compound; case; method; remark; result
isolated slab with 8 metal-atom layers built from bulk P42/nmc ZrO2 in the (100) orientation; indexed to lattice parameters 3.6, 3.6 and 5.2 Å, peroxo groups on both faces, from 3 added O per 37 Å² cell on each; r2SCAN+rVV10; "not checked against measurements; it may have no barrier to the lower form; only metastable"; "energy relative to the most stable structure found for this film 49 meV per cation; size of the vacuum-level shift from one face to the other 0.40 eV"
slab model of the monoclinic HfO2 (-111) surface (P21/c, free-standing, 2 cation layers); 4 × (O → 2 F) per face per cell, cell area 44 Å²; r2SCAN+rVV10; "not checked against measurements; it may have no barrier to the lower form; only metastable"; energy relative to the most stable structure found for this film 64 meV per cation
a free-standing (010) film of 4 cation layers cut from polar orthorhombic (Pca21) Hf0.5Zr0.5O2; polar axis c, Hf and Zr in alternate planes, with 2 × (O replaced by 2 F) on each face per 27 Å² cell; r2SCAN+rVV10; "not checked against measurements; it may have no barrier to the lower form; only metastable"; energy relative to the most stable structure found for this film 147 meV per cation